Q: What does r2SCAN give for NdNiIn (space group P-62m)?
A: The shear modulus is 27.6 GPa, the Young's modulus is 74.7 GPa, the Poisson ratio is 0.35, the density is 8.23 g/cm³, the hydrostatic bulk modulus is 84.2 GPa and the universal anisotropy index is 1.5.